Simulation summary

crystal	symmetry	system	method	remark	work function φ [eV]
Al2CNb3	P4_132	(001) face, 3.5 Å slab	r2SCAN	doubtful	3.88
Mn2PuSi2	I4/mmm	(100) face, 3.8 Å slab	PBEsol	doubtful	3.78
CoNi5Zn6	Cmmm	(010) face, 17.4 Å slab	PBEsol	-	4.62
Ga2Mn2Si	P-3m1	(10-10) face, 10.4 Å slab	r2SCAN	-	4.36
IrPt2	P-3m1	(10-10) face, 21.5 Å slab	LDA	-	5.82
Hf2MoSi2Ti	P2_1/m	(100) face, 13.8 Å slab	PBEsol	-	3.24
AgAu	P-3m1	(10-10) face, 9.9 Å slab	HSE06	doubtful: the cells may differ in a second way, such as a distortion that only some of them made, so their differences needn't come from the stated change	4.73
FeRuTi6	-	(100)-oriented film, ~11 Å slab cut parallel to {110} of the tetragonal parent structure, with Mn occupying the outermost Fe sites	r2SCAN	-	4.29
Ag8Ge	I4/mmm	(100) face, 4.3 Å slab	HSE06	-	3.97
Ag5Au	P4/mmm	(110) face, 8.2 Å slab	AM05	-	4.13
Mg4ZnGa	-	(110) film, about 12 Å thick, with In for the outermost Ga	WC	-	3.44
Fe5Co	P-3m1	(11-20) surface, 7.9 Å film	vdW-DF2	-	5.18
Mg2Si (dimagnesium silicide)	Pnma	(001) face, 12.0 Å slab	HSE06	-	3.57
Al2Ni	-	(100)-oriented film, ~8 Å slab cut parallel to {100} of the tetragonal parent structure, with In occupying the outermost Al sites	LDA	-	4.62
B2NP	P-4m2	(100) face, 4.3 Å slab	TPSS	-	5.63
AuBiIn	P6_3mc	(11-20) face, 9.0 Å slab	rev-vdW-DF2	doubtful	4.09
GaZr2	P6_3/mmc	(10-10) face, 16.7 Å slab	PBEsol	-	3.81
CaRhSi	P4/nmm	(100) face, 14.3 Å slab	HSE06	-	3.52
Sr2Pt2InSn3	Cm	(010) surface, 8.9 Å film	PBEsol	-	3.79
AsC2SnTa4	P-6m2	(11-20) face, 6.5 Å slab	PBEsol	-	4.25
AlPt5	C2/m	(110) face, 10.9 Å slab	r2SCAN	-	5.13
Al2CuNi3	P4/mmm	(101) face, 8.2 Å slab	r2SCAN	-	4.20
GaIn2Zr	I4/mmm	(100) face, 8.2 Å slab	r2SCAN+SOC	-	4.27
Hf2AsP	P63/mmc	(11-20) surface, 9.2 Å film	SCAN+rVV10	-	4.01
Rh4Co	C2/m	(001) surface, 5.6 Å film	LDA	-	5.00
FeN2Sr	P2_1/c	(010) face, 15.3 Å slab	HSE06	-	2.44
Co8FeNi3	P-31m	(10-10) face, 11.1 Å slab	optB88-vdW	-	4.16
AlGa3La	I4mm	(100) face, 9.0 Å slab	r2SCAN+SOC	-	3.86
IrSb	P6_3/mmc	(11-20) face, 10.0 Å slab	optPBE-vdW	-	5.04
Cu2Ga2Y	P4/nmm	(100) face, 6.1 Å slab	LDA	-	4.18
La4Se5Sr	I4/mmm	(110) face, 12.1 Å slab	r2SCAN	-	2.30
GeMoPt2Si2	-	(010)-oriented film, ≈9-Å-thick layer with the outermost Si substituted by V, indices in the ordered crystal's lattice basis	HSE06	-	3.75